First-principles data

Zn4/W(110) (most stable of the structures adsorbed flat) was studied in r2SCAN+rVV10, where its shortest Zn-Zn distance within the cluster equals 2.68 Å, its shortest distance to a surface W atom equals 2.58 Å, its net Bader charge on the cluster equals -0.37 e, its net Hirshfeld spin moment on the cluster equals 0.0 μB and its adhesion energy against the free cluster frozen in this shape (positive if bound) equals 8.28 eV.
Within r2SCAN+rVV10, a 6-atom Zn cluster on Si(111), with one H on each top Si atom (lowest heaped or upright form) is found to have a shortest Zn-Zn distance within the cluster of 2.52 Å, a shortest distance to a surface H atom of 2.31 Å, a net Bader charge on the cluster of 0.17 e, a net Hirshfeld spin moment on the cluster of 0.0 μB and an adhesion energy against the free cluster frozen in this shape (positive if bound) of 0.70 eV.